Computed values

Within r²SCAN, Co3Ir intermetallic in Pmm2, no. 25 is found to have a 11 component of the elastic stiffness tensor in Voigt notation of 266 GPa, a 12 component of the elastic stiffness tensor in Voigt notation of 133 GPa, a 13 component of the elastic stiffness tensor in Voigt notation of 218 GPa, a 22 component of the elastic stiffness tensor in Voigt notation of 434 GPa, a 23 component of the elastic stiffness tensor in Voigt notation of 154 GPa and a 33 component of the elastic stiffness tensor in Voigt notation of 402 GPa.
zirconium zinc oxide (Zr3Zn2O) in P4132, no. 213 was studied in r²SCAN, where its 11 component of the elastic stiffness tensor in Voigt notation equals 235 GPa, its 12 component of the elastic stiffness tensor in Voigt notation equals 83.9 GPa and its 44 component of the elastic stiffness tensor in Voigt notation equals 71.2 GPa.
Within r²SCAN, Ca2AgIn intermetallic in Pmma, no. 51 is found to have a 11 component of the elastic stiffness tensor in Voigt notation of 68.0 GPa, a 12 component of the elastic stiffness tensor in Voigt notation of 34.3 GPa, a 13 component of the elastic stiffness tensor in Voigt notation of 16.4 GPa, a 22 component of the elastic stiffness tensor in Voigt notation of 49.6 GPa, a 23 component of the elastic stiffness tensor in Voigt notation of 31.9 GPa and a 33 component of the elastic stiffness tensor in Voigt notation of 69.8 GPa.
Within r²SCAN, NbVMn in Amm2 is found to have a 11 component of the elastic stiffness tensor in Voigt notation of 243 GPa, a 12 component of the elastic stiffness tensor in Voigt notation of 92.6 GPa, a 13 component of the elastic stiffness tensor in Voigt notation of 103 GPa, a 22 component of the elastic stiffness tensor in Voigt notation of 280 GPa, a 23 component of the elastic stiffness tensor in Voigt notation of 90.0 GPa and a 33 component of the elastic stiffness tensor in Voigt notation of 263 GPa.
potassium manganese telluride (K6MnTe4) in P63mc, no. 186 was studied in r2SCAN+rVV10, where its 11 component of the elastic stiffness tensor in Voigt notation equals 33.4 GPa, its 12 component of the elastic stiffness tensor in Voigt notation equals 14.3 GPa, its 13 component of the elastic stiffness tensor in Voigt notation equals 13.1 GPa, its 33 component of the elastic stiffness tensor in Voigt notation equals 17.4 GPa and its 44 component of the elastic stiffness tensor in Voigt notation equals 9.0 GPa.
C3Se2Y6 in C2/m, no. 12 was studied in r²SCAN, where its 44 component of the elastic stiffness tensor in Voigt notation equals 57.0 GPa, its 55 component of the elastic stiffness tensor in Voigt notation equals 59.6 GPa, its 66 component of the elastic stiffness tensor in Voigt notation equals 62.8 GPa, its 15 component of the elastic stiffness tensor in Voigt notation equals -11.7 GPa, its 25 component of the elastic stiffness tensor in Voigt notation equals 12.5 GPa and its 35 component of the elastic stiffness tensor in Voigt notation equals 0.6 GPa.
Y3Cu2Ga4 in C2/m was studied in r²SCAN, where its 46 component of the elastic stiffness tensor in Voigt notation equals -2.6 GPa.
Within r2SCAN+U, CdO14P4V2 in P-1, no. 2 is found to have a 44 component of the elastic stiffness tensor in Voigt notation of 44.4 GPa, a 55 component of the elastic stiffness tensor in Voigt notation of 75.4 GPa, a 66 component of the elastic stiffness tensor in Voigt notation of 42.1 GPa, a 14 component of the elastic stiffness tensor in Voigt notation of 5.5 GPa, a 15 component of the elastic stiffness tensor in Voigt notation of -34.8 GPa and a 16 component of the elastic stiffness tensor in Voigt notation of 8.8 GPa.
aluminum chromium oxide (Al3CrO6) in R3, no. 146 was studied in r2SCAN+U, where its 15 component of the elastic stiffness tensor in Voigt notation equals 21.8 GPa.
Within r2SCAN+rVV10, BrHORb2 in P21/m, no. 11 is found to have a 46 component of the elastic stiffness tensor in Voigt notation of -4.6 GPa.
Within r²SCAN, ordered Mg0.75Hg0.25O in Pmn21, no. 31 is found to have a 11 component of the elastic stiffness tensor in Voigt notation of 170 GPa, a 12 component of the elastic stiffness tensor in Voigt notation of 95.1 GPa, a 13 component of the elastic stiffness tensor in Voigt notation of 87.5 GPa, a 22 component of the elastic stiffness tensor in Voigt notation of 168 GPa, a 23 component of the elastic stiffness tensor in Voigt notation of 86.9 GPa and a 33 component of the elastic stiffness tensor in Voigt notation of 177 GPa.
Within r²SCAN, Sc2InSn3 intermetallic in I41/amd, no. 141 is found to have a 11 component of the elastic stiffness tensor in Voigt notation of 128 GPa, a 12 component of the elastic stiffness tensor in Voigt notation of 68.9 GPa, a 13 component of the elastic stiffness tensor in Voigt notation of 32.8 GPa, a 33 component of the elastic stiffness tensor in Voigt notation of 113 GPa, a 44 component of the elastic stiffness tensor in Voigt notation of 36.7 GPa and a 66 component of the elastic stiffness tensor in Voigt notation of 68.2 GPa.
Within r2SCAN+rVV10, bromophenylboronic acid in P-1, no. 2 is found to have a 11 component of the elastic stiffness tensor in Voigt notation of 29.6 GPa, a 12 component of the elastic stiffness tensor in Voigt notation of 7.9 GPa, a 13 component of the elastic stiffness tensor in Voigt notation of 7.1 GPa, a 22 component of the elastic stiffness tensor in Voigt notation of 18.8 GPa, a 23 component of the elastic stiffness tensor in Voigt notation of 10.1 GPa and a 33 component of the elastic stiffness tensor in Voigt notation of 16.2 GPa.
zirconium palladium antimonide (Zr2Pd9Sb) in P4/mmm, no. 123 was studied in r²SCAN, where its 11 component of the elastic stiffness tensor in Voigt notation equals 257 GPa, its 12 component of the elastic stiffness tensor in Voigt notation equals 137 GPa, its 13 component of the elastic stiffness tensor in Voigt notation equals 135 GPa, its 33 component of the elastic stiffness tensor in Voigt notation equals 246 GPa, its 44 component of the elastic stiffness tensor in Voigt notation equals 79.5 GPa and its 66 component of the elastic stiffness tensor in Voigt notation equals 91.1 GPa.
Ti3WRh2 intermetallic in P4/mmm, no. 123 was studied in r²SCAN, where its 11 component of the elastic stiffness tensor in Voigt notation equals 289 GPa, its 12 component of the elastic stiffness tensor in Voigt notation equals 199 GPa, its 13 component of the elastic stiffness tensor in Voigt notation equals 130 GPa, its 33 component of the elastic stiffness tensor in Voigt notation equals 340 GPa, its 44 component of the elastic stiffness tensor in Voigt notation equals 66.7 GPa and its 66 component of the elastic stiffness tensor in Voigt notation equals 76.6 GPa.
Within r²SCAN, barium gallium antimonide (Ba5Ga5Sb) in P-6m2, no. 187 is found to have a 11 component of the elastic stiffness tensor in Voigt notation of 65.4 GPa, a 12 component of the elastic stiffness tensor in Voigt notation of 19.8 GPa, a 13 component of the elastic stiffness tensor in Voigt notation of 14.8 GPa, a 33 component of the elastic stiffness tensor in Voigt notation of 70.9 GPa and a 44 component of the elastic stiffness tensor in Voigt notation of 19.3 GPa.
Ba7AgGa5Se15 in P31c was studied in r2SCAN+rVV10, where its 11 component of the elastic stiffness tensor in Voigt notation equals 53.0 GPa, its 12 component of the elastic stiffness tensor in Voigt notation equals 27.5 GPa, its 13 component of the elastic stiffness tensor in Voigt notation equals 18.1 GPa, its 33 component of the elastic stiffness tensor in Voigt notation equals 77.3 GPa, its 44 component of the elastic stiffness tensor in Voigt notation equals 13.1 GPa and its 15 component of the elastic stiffness tensor in Voigt notation equals -0.2 GPa.
Within r2SCAN+U, Sc2VO5 in C2 is found to have a 44 component of the elastic stiffness tensor in Voigt notation of 73.2 GPa, a 55 component of the elastic stiffness tensor in Voigt notation of 85.9 GPa, a 66 component of the elastic stiffness tensor in Voigt notation of 52.2 GPa, a 15 component of the elastic stiffness tensor in Voigt notation of -15.5 GPa, a 25 component of the elastic stiffness tensor in Voigt notation of 4.0 GPa and a 35 component of the elastic stiffness tensor in Voigt notation of 24.3 GPa.
zinc manganese selenide (ZnMnSe2) in R3m, no. 160 was studied in r²SCAN, where its 11 component of the elastic stiffness tensor in Voigt notation equals 89.3 GPa, its 12 component of the elastic stiffness tensor in Voigt notation equals 41.1 GPa, its 13 component of the elastic stiffness tensor in Voigt notation equals 39.8 GPa, its 33 component of the elastic stiffness tensor in Voigt notation equals 103 GPa, its 44 component of the elastic stiffness tensor in Voigt notation equals 17.7 GPa and its 14 component of the elastic stiffness tensor in Voigt notation equals -7.1 GPa.
Within r²SCAN, copper magnesium scandium selenide (Cu3MgScSe4) in P-43m, no. 215 is found to have a 11 component of the elastic stiffness tensor in Voigt notation of 92.6 GPa, a 12 component of the elastic stiffness tensor in Voigt notation of 48.2 GPa and a 44 component of the elastic stiffness tensor in Voigt notation of 24.5 GPa.
Within r²SCAN, YbRhIn2 in Cmcm is found to have a 44 component of the elastic stiffness tensor in Voigt notation of 38.2 GPa, a 55 component of the elastic stiffness tensor in Voigt notation of 66.4 GPa and a 66 component of the elastic stiffness tensor in Voigt notation of 28.9 GPa.
ordered In0.3Ga0.7 in C2/m, no. 12 was studied in r²SCAN, where its 11 component of the elastic stiffness tensor in Voigt notation equals 54.2 GPa, its 12 component of the elastic stiffness tensor in Voigt notation equals 48.8 GPa, its 13 component of the elastic stiffness tensor in Voigt notation equals 33.4 GPa, its 22 component of the elastic stiffness tensor in Voigt notation equals 74.8 GPa, its 23 component of the elastic stiffness tensor in Voigt notation equals 43.9 GPa and its 33 component of the elastic stiffness tensor in Voigt notation equals 72.2 GPa.
K2H7P3O9 in P-1 was studied in r²SCAN, where its 24 component of the elastic stiffness tensor in Voigt notation equals -1.2 GPa, its 25 component of the elastic stiffness tensor in Voigt notation equals -4.6 GPa, its 26 component of the elastic stiffness tensor in Voigt notation equals 2.8 GPa, its 34 component of the elastic stiffness tensor in Voigt notation equals -0.5 GPa, its 35 component of the elastic stiffness tensor in Voigt notation equals -4.9 GPa and its 36 component of the elastic stiffness tensor in Voigt notation equals 1.0 GPa.
iron oxide (Fe7O8) in P-1, no. 2 was studied in r2SCAN+U, where its 44 component of the elastic stiffness tensor in Voigt notation equals 63.1 GPa, its 55 component of the elastic stiffness tensor in Voigt notation equals 73.2 GPa, its 66 component of the elastic stiffness tensor in Voigt notation equals 71.5 GPa, its 14 component of the elastic stiffness tensor in Voigt notation equals 6.1 GPa, its 15 component of the elastic stiffness tensor in Voigt notation equals 9.4 GPa and its 16 component of the elastic stiffness tensor in Voigt notation equals -5.6 GPa.